With PBEsol on HSE06 geometries, we obtain for a nearest-neighbor F$_{\mathrm{O}}$–Mg$_{\mathrm{In}}$ pair in bixbyite In$_{2}$O$_{3}$ (Ia$\bar{3}$) (charge +1, spin 1/2, on the In site with 6 O at a mean 2.18 Å, about C1 symmetry, nucleus: In with 6 O at 2.12 to 2.29 Å, 2.29 Å from the atom with the most spin) (remark: the isotropic part lacks core polarization) an indium-115 isotropic HFC constant of -61.0 MHz and a ¹¹⁵In anisotropic HF coupling A$_{aniso}$ (A∥ = A$_{iso}$ + 2A_aniso) of -2.12 MHz.
Calculations on a nearest-neighbor N$_{\mathrm{O}}$–Sn$_{\mathrm{Ga}}$ pair in ZnGaInO$_{4}$ (P2/m) (Ga and Zn ordered in rows, charge +1, spin 1/2, on the O site with 2 Ga and 2 Zn at a mean 2.03 Å, about C1 symmetry, nucleus: In with 6 O at 2.13 to 2.25 Å, 3.31 Å from the atom with the most spin) with r²SCAN on HSE06 geometries (remark: the isotropic part lacks core polarization) yield an indium-115 isotropic HFC constant of -18.4 MHz and a ¹¹⁵In anisotropic HF coupling A$_{aniso}$ (A∥ = A$_{iso}$ + 2A_aniso) of -0.33 MHz.